Computed values

With DFT-PBEsol, we obtain for Sr₄Sb₂O (space group I4mm) (+1% axial strain in the [001] direction) (remark: doubtful) an ε∞ (isotropic average) of 8.667 and a long-wavelength refractive index n∞ averaged over polarisation directions of 2.944.